Calculated properties

strontium manganese cobalt oxide (Sr2MnCoO6) (P4/mmm, No. 123) | DFT (PBEsol) | average volume per atom 10.8 A^3/atom